Calculated properties

According to PET-OMat, harmonic, on a structure that the potential relaxed and DFT didn't, barium iron molybdenum oxide (Ba3Fe4MoO12) in C2 has a lowest optical phonon at Γ (negative if imaginary) by a learned potential of 44 cm⁻¹, a highest phonon at Γ without the LO shift by a learned potential of 823 cm⁻¹, a lowest phonon among the waves that double the cell (negative if imaginary) by a learned potential of 23 cm⁻¹, a most imaginary phonon (negative, or 0 if there is none) by a learned potential of 0 cm⁻¹, a top of the phonon spectrum by a learned potential of 825 cm⁻¹ and a mean phonon frequency by a learned potential of 302 cm⁻¹. According to PET-OMat, harmonic, on a structure that the potential relaxed and DFT didn't, CuNiPt2O6 in Immm has a lowest optical phonon at Γ (negative if imaginary) by a learned potential of 107 cm⁻¹, a highest phonon at Γ without the LO shift by a learned potential of 721 cm⁻¹, a lowest phonon among the waves that double the cell (negative if imaginary) by a learned potential of 36 cm⁻¹, a most imaginary phonon (negative, or 0 if there is none) by a learned potential of 0 cm⁻¹, a top of the phonon spectrum by a learned potential of 721 cm⁻¹ and a mean phonon frequency by a learned potential of 372 cm⁻¹. At the a learned potential, harmonic, on a structure that the potential relaxed and DFT didn't level, La2SeS2 in Pnma shows a lowest optical phonon at Γ (negative if imaginary) by a learned potential of 47 cm⁻¹, a highest phonon at Γ without the LO shift by a learned potential of 302 cm⁻¹, a lowest phonon among the waves that double the cell (negative if imaginary) by a learned potential of 25 cm⁻¹, a most imaginary phonon (negative, or 0 if there is none) by a learned potential of 0 cm⁻¹, a top of the phonon spectrum by a learned potential of 306 cm⁻¹ and a mean phonon frequency by a learned potential of 159 cm⁻¹. At the PET-OMat, harmonic, on a structure that the potential relaxed and DFT didn't level, strontium iridium oxide (Sr3Ir2O9) in R32 shows a lowest optical phonon at Γ (negative if imaginary) by a learned potential of -97 cm⁻¹, a highest phonon at Γ without the LO shift by a learned potential of 727 cm⁻¹, a lowest phonon among the waves that double the cell (negative if imaginary) by a learned potential of -82 cm⁻¹, a most imaginary phonon (negative, or 0 if there is none) by a learned potential of -97 cm⁻¹ and a top of the phonon spectrum by a learned potential of 732 cm⁻¹.